hexagonal Ba2AuCuAs2 [P-6m2]
functional: r2SCAN+D3(BJ)
density of states N(E) averaged over approximately E_F ± 0.2 eV: 0.082 states/eV per atom

orthorhombic Sc4Te3Se [Cmmm], uniaxial strain ∥ [100]: -1.2%
functional: SCAN
density of states N(E) averaged over approximately E_F ± 0.2 eV: 0.607 states/eV per atom

InCu2SnBi [C2/m], on the lattice of InAu2SnBi
functional: DFT (PBEsol)
density of states N(E) averaged over approximately E_F ± 0.2 eV: 0.416 states/eV per atom

FeNiAl2 [P4/mmm]
functional: DFT-LDA
density of states N(E) averaged over approximately E_F ± 0.2 eV: 0.543 states/eV per atom
mean Fermi velocity ⟨v_F⟩: 3.178 10⁵ m/s

cubic Y3SiN [Pm-3m], in the unit cell of Y3GeN
functional: WC
density of states N(E) averaged over approximately E_F ± 0.2 eV: 0.552 states/eV per atom

trigonal W2VCo2Si4 [P3m1]
functional: HSE06 hybrid DFT
density of states N(E) averaged over approximately E_F ± 0.2 eV: 0.170 states/eV per atom

monoclinic FeCo3Pt [P21/m]
functional: r2SCAN meta-GGA
density of states N(E) averaged over approximately E_F ± 0.2 eV: 0.723 states/eV per atom
electron spin polarization in an energy window around E_F: -59.49 %
largest single-site spin moment (m_max): 3.109 μ_B

monoclinic Zr4PSe5 [C2/m]
functional: DFT (PBEsol)
density of states N(E) averaged over approximately E_F ± 0.2 eV: 0.339 states/eV per atom
Voigt–Reuss–Hill shear modulus: 44.28 GPa
E_VRH: 109.2 GPa
Poisson's ratio ν_H in the Hill approximation: 0.233
aggregate compressional wave velocity V_P: 4.635 km/s
isotropic aggregate V_S: 2.736 km/s

orthorhombic BaAuSn [Pmmm]
functional: DFT (PBEsol)
density of states N(E) averaged over approximately E_F ± 0.2 eV: 0.656 states/eV per atom
Voigt–Reuss–Hill shear modulus: 19.40 GPa
E_VRH: 50.86 GPa
energy difference ΔE with respect to the P-6m2 phase: 45.33 meV per atom
Poisson's ratio ν_H in the Hill approximation: 0.311
aggregate compressional wave velocity V_P: 2.932 km/s

orthorhombic SnGe2Si2 [Imm2], under uniaxial strain of +4.5% in the [100] direction, other dimensions fixed
functional: r2SCAN meta-GGA
density of states N(E) averaged over approximately E_F ± 0.2 eV: 0.029 states/eV per atom
strain energy E_s: 19.94 meV per atom
σ_uniaxial (tensile > 0): 5.749 GPa

tetragonal Cr8Co [I4/mmm], +4.5% (001) biaxial strain
functional: DFT (PBEsol)
density of states N(E) averaged over approximately E_F ± 0.2 eV: 1.034 states/eV per atom
electron spin polarization in an energy window around E_F: 13.24 %
largest single-site spin moment (m_max): 1.388 μ_B
strain energy E_s: 65.07 meV per atom
avg. in-plane stress (+ = tension): 19.58 GPa

triclinic PtTa2Te6 [P-1]
functional: N12-SX
density of states N(E) averaged over approximately E_F ± 0.2 eV: 0.314 states/eV per atom

MoRu6Co3 [P3m1]
functional: HSE06 hybrid DFT
density of states N(E) averaged over approximately E_F ± 0.2 eV: 0.527 states/eV per atom
electron spin polarization in an energy window around E_F: 3.67 %
largest single-site spin moment (m_max): 2.271 μ_B

Ti3Pt [Pm-3m]
functional: r2SCAN meta-GGA
density of states N(E) averaged over approximately E_F ± 0.2 eV: 1.384 states/eV per atom
mean Fermi velocity ⟨v_F⟩: 2.204 10⁵ m/s

orthorhombic BaCu2Ga5 [Immm]
functional: DFT (PBEsol)
density of states N(E) averaged over approximately E_F ± 0.2 eV: 0.336 states/eV per atom
Voigt–Reuss–Hill shear modulus: 38.83 GPa
E_VRH: 98.10 GPa
Poisson's ratio ν_H in the Hill approximation: 0.263
aggregate compressional wave velocity V_P: 4.165 km/s
isotropic aggregate V_S: 2.361 km/s

tetragonal Ag4Ga [I-42m]
functional: r2SCAN meta-GGA
density of states N(E) averaged over approximately E_F ± 0.2 eV: 0.412 states/eV per atom

orthorhombic Si2Te [Cmcm]
functional: DFT-LDA
density of states N(E) averaged over approximately E_F ± 0.2 eV: 0.207 states/eV per atom

tetragonal TaFe6In [P4/mmm]
functional: WC
density of states N(E) averaged over approximately E_F ± 0.2 eV: 0.760 states/eV per atom
electron spin polarization in an energy window around E_F: -59.89 %
largest single-site spin moment (m_max): 2.116 μ_B

IrGe [C2/m]
functional: r2SCAN meta-GGA
density of states N(E) averaged over approximately E_F ± 0.2 eV: 0.324 states/eV per atom
Voigt–Reuss–Hill shear modulus: 92.83 GPa
E_VRH: 241.3 GPa
Poisson's ratio ν_H in the Hill approximation: 0.300
aggregate compressional wave velocity V_P: 4.864 km/s
isotropic aggregate V_S: 2.601 km/s

tetragonal Fe4AlSi3 [P4/mmm], -0.8% (100) biaxial strain
functional: r2SCAN meta-GGA
density of states N(E) averaged over approximately E_F ± 0.2 eV: 0.332 states/eV per atom
strain energy E_s: 2.371 meV per atom
avg. in-plane stress (+ = tension): -4.495 GPa

tetragonal Ta3MoC4 [I4/mmm]
functional: TASK
density of states N(E) averaged over approximately E_F ± 0.2 eV: 0.372 states/eV per atom

triclinic Mg2Ag3PdAl4 [P1]
functional: rMS-RPBEl
density of states N(E) averaged over approximately E_F ± 0.2 eV: 0.273 states/eV per atom

orthorhombic Fe3Se [Cmcm]
functional: optB88-vdW
density of states N(E) averaged over approximately E_F ± 0.2 eV: 0.867 states/eV per atom
electron spin polarization in an energy window around E_F: -38.30 %
largest single-site spin moment (m_max): 2.753 μ_B

CoSbTe [Pmn21], on the lattice of IrSbTe
functional: WC
density of states N(E) averaged over approximately E_F ± 0.2 eV: 0.336 states/eV per atom